| crystal | case | functional | remark | result |
|---|---|---|---|---|
| amorphous In-Ga oxide (In:Ga = 1:5) | O atom (bonded to 3 Ga; 3.06 Å from the defect) at an O vacancy (charge 0; the missing O was bonded to 1 In and 2 Ga; nearest metals Ga at 1.5 Å, In at 1.8 Å, Ga at 2.3 Å, Ga at 3.2 Å and Ga at 3.4 Å) | r²SCAN | not checked against measurements; a learned potential made the glass; with the core hole its sign may differ | initial-state O 1s binding-energy shift (relative to its element's mean in the defect-free film) 0.38 eV; initial-state O 1s binding-energy shift (relative to the same atom without the defect) 0.21 eV |
| initially clean GaAs(110) surface with Cl added to a coverage of 3.0 × 10¹⁴ cm⁻² | recoil ejection of As from the surface, kick along the outward normal to the As atom, which has 2 As-Ga and 1 As-As bonds to the surface and lies 0.50 Å below the highest atom, 1.35 nm² cell at 0 K | r2SCAN molecular dynamics | not checked against measurements | threshold recoil energy 6.17 eV; ratio of the threshold recoil energy to the frozen-atom removal energy 1.21 |
| Si(100)-(2×1), with one F on each dimer atom | etch step (*Si)SiF3 + Cl(g) → *Si• + SiClF3(g) (Cl• breaking the last Si-Si back bond; once the site has reacted with 2 F2), 1.18 nm² cell | HSE06-D3(BJ)//r2SCAN+rVV10 with a ωB97M-V cluster correction | not checked against measurements; without the halogen atom's spin-orbit coupling | adsorption energy before reaction (negative if bound) -0.13 eV; reaction energy (from the separated reactants to the separated products) -2.38 eV |
| one excess Mn atom in hydrogenated a-SiN at 20 at.% H | charge 0, mean over cells' lowest sites | PBEsol on r2SCAN geometries | not checked against measurements; the glass is a bond-switching model; the guest binds to a flaw of the glass in some cells | solution energy (against bulk Mn) 1.45 eV; solution energy (against a free Mn atom) -3.10 eV |
| Sb_Mg-doped MgZnO2 (Pmc21) at 6.25% site fraction, 1.3×10²¹ Sb/cm³ | ordered alloy, periodic array of neutral dopants, at the undoped r2SCAN lattice, site symmetry m, no spin-orbit coupling | TASK on r2SCAN geometries | not checked against measurements; another form is close in energy, and other methods may prefer it | shift on doping of the lowest level into which the conduction band edge splits -3.121 eV; spectral weight of the lowest level into which the conduction band edge splits 11 %; shift on doping of the second-lowest level into which the conduction band edge splits 0.182 eV; spectral weight of the second-lowest level into which the conduction band edge splits 84 % |
| reaction Mo(CH3NCH2)(N(CH3)2)3* → Mo(N(CH3)2)3* + CH3NCH2* on Si-terminated Mo5Si3(110) | - | harmonic transition-state theory on rev-vdW-DF2 | this method missed its lab check on barriers; further bonds break past the saddle | log10 of the forward rate constant in s⁻¹ (200 °C) 0.4; log10 of the forward rate constant in s⁻¹ (300 °C) 2.6; log10 of the forward rate constant in s⁻¹ (400 °C) 4.1; log10 of the backward rate constant in s⁻¹ (300 °C, per site at unit coverages) -10.5 |
| amorphous In-Ga-Zn oxide (In:Ga:Zn = 5:1:6) | Zn atom (bonded to 5 O; 3.76 Å from the defect) at an O vacancy holding one H (charge +1; as H on metal; the missing O was bonded to 3 In; nearest metals In at 2.1 Å, In at 2.3 Å, In at 2.5 Å, Zn at 3.4 Å and In at 3.5 Å) | HSE06 on r2SCAN geometries | such values missed their lab check; a learned potential made the glass | quadrupole coupling C_Q of ⁶⁷Zn 15.8 MHz |
| substitutional copper (Cu_In) with additional hydrogen near the a-HfO2/a-In2O3 heterointerface | 3.2 Å into the amorphous In2O3 from interface 1 | HSE | one site in one model; the glass itself may hold the carrier; includes a wider rearrangement of the stack; involves a charge at which the stack's own anions bond to each other; its depth differs with its charge; not checked against measurements | transition level above valence band of amorphous In2O3 (+4/+3) 0.74 eV; transition level above valence band of amorphous In2O3 (+3/+1) 1.36 eV; transition level above valence band of amorphous In2O3 (+3/0) 1.32 eV |
| amorphous In-Ga-Zn-O (In:Ga:Zn = 1:3:2) | Zn atom (bonded to 4 O at 1.93 to 2.03 Å), defect-free, quenched sample 8 | r2SCAN with semicore states | such values missed their lab check; a learned potential made the glass | quadrupole coupling C_Q of ⁶⁷Zn 14.7 MHz |
| polar orthorhombic (Pca21) HfO2 with La on 6.25% of the cation sites and W on 3.12% of the cation sites | stress-free, one quasi-random Hf29La2WO64 cell, single domain, axis 1 the long one and 3 along the polarization as counted from fluorite | HSE | not checked against measurements | piezoelectric constant d33 -2.0 pm/V; piezoelectric constant d31 -8.5 pm/V; piezoelectric constant d32 -1.3 pm/V; piezoelectric constant d15 -5.6 pm/V; piezoelectric constant d24 4.7 pm/V; piezoelectric constant d33,f of a clamped film (along c) -4.26 pm/V |
| gaseous GaH3(OH2) | name: aquatrihydridogallium | binary-encounter-Bethe (BEB) theory on G0W0 levels//ωB97X-D3(BJ) | this method missed its lab check | peak total electron-impact ionization cross section 7.05 Å² |
| Al(CH3)2Cl adsorbed on Al-terminated Al3Ti(110) precovered with 15.0 F per nm² | 1.4 nm² cell | rev-vdW-DF2 | this method missed its lab check on clean surfaces; the surface itself rearranges; the layer rearranges into a higher form than its reference, and a lower one may exist; the layer has a lower arrangement that the search missed; may include a further rebuilding of the surface | adsorption energy (negative if bound) -1.06 eV |